Simulation summary

Task: estimate the LDA result for Ca-Hf co-doped wurtzite GaN with 16.7% Ca and 16.7% Hf on the cation sites (stress-free, one quasi-random Ga32Ca8Hf8N48 cell, uniform polarization reversal through the layered hexagonal structure) (remark: not checked against measurements).
Answer: switching barrier 218.4 meV per formula unit, energy of the reversed state relative to the start, with the dopants left in place -3.0 meV per formula unit and spontaneous polarization (half the charge switched along c) 116.4 μC/cm²

Q: What does LAK + Boltzmann transport with a constant mean free path give for Ag3O (space group P-31m) (r2SCAN structure) (remark: the same calculation in r2SCAN missed its lab check; it has a gap, or nearly one, in some functional, so may be no metal; a component's sign depends on the scattering that is assumed)?
A: The ordinary weak-field Hall coefficient at 295 K (negative if electron-like) (field along a) is -56.3 ×10⁻¹⁰ m³/C, the ordinary weak-field Hall coefficient at 295 K (negative if electron-like) (field along c) is 12.7 ×10⁻¹⁰ m³/C and the ordinary weak-field Hall coefficient at 295 K (negative if electron-like) (averaged over directions) is -33.3 ×10⁻¹⁰ m³/C.

Q: What does r²SCAN-D4//ωB97X-D3(BJ) give for gaseous C(OH)2 (name: dihydroxocarbon) (remark: not checked against measurements)?
A: The vertical ionization energy is 9.44 eV, the adiabatic ionization energy is 8.68 eV, the adiabatic electron affinity (the anion is in loosely held pieces) is 1.80 eV and the anion vertical detachment energy (the anion is in loosely held pieces) is 1.28 eV.

Task: estimate the HSE06+rVV10 on r²SCAN+rVV10 geometries result for single Cu atom on S-deficient freestanding monolayer 1T-SnS2, with a closest pair of S atoms removed from the top and bottom surfaces (remark: not checked against measurements).
Answer: barrier to pass through the sheet from where it lands 0.88 eV